PdCu7Zn4 [#2]
functional: DFT-r2SCAN
bulk resistivity times mean free path along the axis where the product is largest: 9.60 ×10⁻¹⁶ Ω m²

Pd3SnSb [#8]
functional: DFT-r2SCAN
bulk resistivity times mean free path along the axis where the product is largest: 20.7 ×10⁻¹⁶ Ω m²

Hf8Pd3In [#123]
functional: DFT-r2SCAN
bulk resistivity times mean free path along the axis where the product is largest: 28.0 ×10⁻¹⁶ Ω m²

UCo4B4 [#137]
functional: DFT-r2SCAN
bulk resistivity times mean free path along the axis where the product is largest: 44.1 ×10⁻¹⁶ Ω m²
degree of spin polarization of the current: -45 %

YPdGa4 [Cmcm]
functional: DFT-r2SCAN
bulk resistivity times mean free path along the axis where the product is largest: 26.5 ×10⁻¹⁶ Ω m²

V12MnGe3 [#47]
functional: DFT-r2SCAN
bulk resistivity times mean free path along the axis where the product is largest: 19.9 ×10⁻¹⁶ Ω m²
degree of spin polarization of the current: -28 %

SrGa5 [#139]
functional: DFT-r2SCAN
bulk resistivity times mean free path along the axis where the product is largest: 126 ×10⁻¹⁶ Ω m²

Ba2BiSb [#38]
functional: r2SCAN+rVV10
bulk resistivity times mean free path along the axis where the product is largest: 234 ×10⁻¹⁶ Ω m²

ZrPtZn3 [#11]
functional: DFT-r2SCAN
bulk resistivity times mean free path along the axis where the product is largest: 21.1 ×10⁻¹⁶ Ω m²

Mg2CoRuAs2 [#72]
functional: DFT-r2SCAN
bulk resistivity times mean free path along the axis where the product is largest: 29.9 ×10⁻¹⁶ Ω m²

Fe2Pt8Zn [C2/m]
functional: DFT-r2SCAN
bulk resistivity times mean free path along the axis where the product is largest: 18.4 ×10⁻¹⁶ Ω m²
degree of spin polarization of the current: 39 %

SrAgAu2Al [#119]
functional: DFT-r2SCAN
bulk resistivity times mean free path along the axis where the product is largest: 21.7 ×10⁻¹⁶ Ω m²

TbPd2Si2 [#139]
functional: DFT-r2SCAN
bulk resistivity times mean free path along the axis where the product is largest: 14.6 ×10⁻¹⁶ Ω m²

Ag3GeSe2S2 [#5]
functional: DFT-r2SCAN
bulk resistivity times mean free path along the axis where the product is largest: 28.9 ×10⁻¹⁶ Ω m²

Ti8Sn2Bi [#12]
functional: DFT-r2SCAN
bulk resistivity times mean free path along the axis where the product is largest: 80.2 ×10⁻¹⁶ Ω m²

MgTi5Zn6 [#71]
functional: DFT-r2SCAN
bulk resistivity times mean free path along the axis where the product is largest: 61.1 ×10⁻¹⁶ Ω m²

HfZrAs [#189]
functional: DFT-r2SCAN
bulk resistivity times mean free path along the axis where the product is largest: 42.6 ×10⁻¹⁶ Ω m²

Ag6Au2Ga [#12]
functional: DFT-r2SCAN
bulk resistivity times mean free path along the axis where the product is largest: 13.5 ×10⁻¹⁶ Ω m²

ScZnGa4 [#71]
functional: DFT-r2SCAN
bulk resistivity times mean free path along the axis where the product is largest: 14.4 ×10⁻¹⁶ Ω m²

MgRhGa [#187]
functional: DFT-r2SCAN
bulk resistivity times mean free path along the axis where the product is largest: 26.0 ×10⁻¹⁶ Ω m²

Zr2Ni3Sn2 [R3m]
functional: DFT-r2SCAN
bulk resistivity times mean free path along the axis where the product is largest: 29.7 ×10⁻¹⁶ Ω m²

YNiZn4 [#51]
functional: DFT-r2SCAN
bulk resistivity times mean free path along the axis where the product is largest: 29.3 ×10⁻¹⁶ Ω m²

Cu3V4Se8 [#8]
functional: DFT-r2SCAN
bulk resistivity times mean free path along the axis where the product is largest: 280 ×10⁻¹⁶ Ω m²
degree of spin polarization of the current: -4 %

HgBiAs [R3m]
functional: r2SCAN+rVV10
bulk resistivity times mean free path along the axis where the product is largest: 49.5 ×10⁻¹⁶ Ω m²

NiPdPtAu [#99]
functional: DFT-r2SCAN
bulk resistivity times mean free path along the axis where the product is largest: 12.0 ×10⁻¹⁶ Ω m²
degree of spin polarization of the current: 41 %

YNi12 [#139]
functional: DFT-r2SCAN
bulk resistivity times mean free path along the axis where the product is largest: 11.3 ×10⁻¹⁶ Ω m²
degree of spin polarization of the current: 58 %

Rh5Pt6In [Cmmm]
functional: DFT-r2SCAN
bulk resistivity times mean free path along the axis where the product is largest: 8.49 ×10⁻¹⁶ Ω m²
degree of spin polarization of the current: 19 %

ErNiSi2 [#63]
functional: DFT-r2SCAN
bulk resistivity times mean free path along the axis where the product is largest: 20.8 ×10⁻¹⁶ Ω m²

MgSc2S3 [Pnma]
functional: DFT-r2SCAN
bulk resistivity times mean free path along the axis where the product is largest: 36.7 ×10⁻¹⁶ Ω m²

BaTiIr [#129]
functional: DFT-r2SCAN
bulk resistivity times mean free path along the axis where the product is largest: 109 ×10⁻¹⁶ Ω m²

La2Pt3Al5 [#36]
functional: DFT-r2SCAN
bulk resistivity times mean free path along the axis where the product is largest: 65.8 ×10⁻¹⁶ Ω m²

Nb4CoP [#124]
functional: DFT-r2SCAN
bulk resistivity times mean free path along the axis where the product is largest: 22.0 ×10⁻¹⁶ Ω m²